Computed values

[RPBE//rev-vdW-DF2] C6H6 on the Mo/Si-terminated (110) surface of tetragonal MoSi2 (remark: the same calculation in rev-vdW-DF2 missed its lab check): ΔE_ads (negative for stable adsorption) = 0.30 eV, formation energy referenced to gas-phase CH4 and H2 = 7.30 eV
[optB88-vdW//rev-vdW-DF2] N2H4/Ru(0001) precovered with cod at a density of 1.3 nm⁻², 1.59 nm² cell, cod: 1,5-cyclooctadiene (remark: the same calculation in rev-vdW-DF2 missed its lab check on clean surfaces): ΔE_ads (negative for stable adsorption) = -1.21 eV
[rev-vdW-DF2] Ir(acac)(CO)2 adsorbed on Ir(211) precovered with 7.7 CO per nm², 1.82 nm² cell, acac: acetylacetonate (remark: this method missed its lab check on clean surfaces; an adsorbed state may be short-lived; it may split as it lands): ΔE_ads (negative for stable adsorption) = -2.03 eV, adsorption energy relative to that on the clean surface (positive = destabilized) = 2.33 eV
[vdW-DF2] BF3 on the bare copper (100) surface, undissociated, 0.99 molecules/nm² (remark: the same calculation in r2SCAN+rVV10 missed its lab check): binding energy to the surface (negative if bound) = -0.18 eV
[rev-vdW-DF2] AlH3(N(CH3)3) adsorbed on Al-terminated Al3Ti(110) precovered with 17.9 Ti per nm², cell cross-section 1.4 nm^2 (remark: this method missed its lab check on clean surfaces; the program warned about an electronic state; an adsorbed state may be short-lived; it may split as it lands): ΔE_ads (negative for stable adsorption) = -4.32 eV, adsorption energy relative to that on the clean surface (positive = destabilized) = -2.86 eV
[rev-vdW-DF2] Al(CH3CH(CH2)CH3)3 adsorbed on Al-terminated RuAl(100) precovered with 1.2 chd per nm², 1.61 nm² cell, chd: 1,3-cyclohexadiene (remark: this method missed its lab check on clean surfaces): ΔE_ads (negative for stable adsorption) = -1.05 eV
[optB88-vdW//rev-vdW-DF2] SiH3Cl_ad on the CoSi(100) facet terminated by both Co and Si and already bearing CO at a surface density of 3.4 nm⁻², cell cross-section 1.17 nm^2 (remark: the same calculation in rev-vdW-DF2 missed its lab check on clean surfaces; it may split as it lands): ΔE_ads (negative for stable adsorption) = -1.62 eV
[RPBE//rev-vdW-DF2] atomic Zn adsorbed on Rh(111) precovered with 15.9 Zn per nm², 1.57 nm² cell (remark: the same calculation in rev-vdW-DF2 missed its lab check on clean surfaces): ΔE_ads (negative for stable adsorption) = -0.06 eV
[rev-vdW-DF2] CH3CCH* on Al-terminated D0₂₃ (tI16) ZrAl3(110) (remark: this method missed its lab check): ΔE_ads (negative for stable adsorption) = -2.37 eV, formation energy referenced to gas-phase CH4 and H2 = 2.47 eV
[optB88-vdW//rev-vdW-DF2] IrF6* on Si-terminated IrSi(011) (b < a < c) at a preadsorbed I coverage of 7.6 nm⁻², cell cross-section 1.57 nm^2 (remark: the same calculation in rev-vdW-DF2 missed its lab check on clean surfaces; the layer rearranges into a higher form than its reference, and a lower one may exist): ΔE_ads (negative for stable adsorption) = -2.46 eV
[r²SCAN+rVV10//rev-vdW-DF2] adsorbed CH2NH on the Al/Cu-terminated (001) facet of the η2 phase of CuAl (lattice parameters a > c > b) (remark: the same calculation in rev-vdW-DF2 missed its lab check): ΔE_ads (negative for stable adsorption) = -2.20 eV, energy of formation from CH4(g), NH3(g) and H2(g) = 0.48 eV
[HSE06-D3//r²SCAN+rVV10] WCl5 adsorbed on Si(111), with one CH3 on each top Si atom, coverage 0.87 per nm², intact (remark: not checked against measurements; the program warned about an electronic state; the gap nearly closes, so it's sensitive to the cell and method): binding energy to the surface (negative if bound) = -0.55 eV
[RPBE-D3//r²SCAN+rVV10] EtSH adsorbed on AlN(10-10), with one F on each top Al and one H on each top N, undissociated, 1.08 molecules/nm² (remark: not checked against measurements): binding energy to the surface (negative if bound) = -0.61 eV
[optB88-vdW//rev-vdW-DF2] CH3/Mo(321) with 7.2 CH3 nm⁻² preadsorbed, cell cross-section 1.11 nm^2 (remark: the same calculation in rev-vdW-DF2 missed its lab check on clean surfaces; the search may have missed a lower arrangement of the layer): ΔE_ads (negative for stable adsorption) = -2.24 eV, adsorption energy relative to that on the clean surface (positive = destabilized) = 0.52 eV
[rev-vdW-DF2] Ti(CH3)2Cp2 adsorbed on Si/Ti-terminated C54-TiSi2(131) (axes a < b < c) (remark: this method missed its lab check): ΔE_ads (negative for stable adsorption) = -1.87 eV, formation energy, ΔE_form, using solid Ti, CH4 gas and H2 gas as references = 9.58 eV
[optB88-vdW//rev-vdW-DF2] HF adsorbed on Si-terminated MnP-type RhSi(011) (axes b < a < c) precovered with 10.1 F per nm², 1.58 nm² cell (remark: the same calculation in rev-vdW-DF2 missed its lab check on clean surfaces; the surface itself rearranges; the layer rearranges into a lower form than its reference; the layer has a lower arrangement that the search missed; may include a further rebuilding of the surface): ΔE_ads (negative for stable adsorption) = -0.42 eV, adsorption energy relative to that on the clean surface (positive = destabilized) = -0.09 eV